According to CHGNet 0.3.0 (machine-learned potential), Ti4PtNi3Si4 in Pm (-1.2% biaxial strain in the (001) plane) has a strain-induced change in total energy of 1.252 meV/atom and a ⟨σ_∥⟩ (tension positive) of -1.265 GPa. At the PET-OMat-S (machine-learned potential) level, trigonal CaSc2Si2O8 in #165 (-0.8% biaxial strain in the (0001) plane) shows a strain-induced change in total energy of 0.729 meV/atom and a ⟨σ_∥⟩ (tension positive) of -0.974 GPa.